## HfTi3N4 (space group Pm-3m)
revPBE results
remark: doubtful: it includes the strain energy of another functional's geometry
energy of mixing from TiN and HfN in the Fm-3m structure: 24.24 meV/atom